Calculated properties

GaAsO4 (Cmmm) (on the lattice of AlAsO4) was studied in TASK, where its computed band gap equals 3.01 eV.
Within PET-OMat-S (machine-learned potential), Li2PbGeSeS3 (Cm, #8) is found to have a formation energy of -0.80 eV per atom.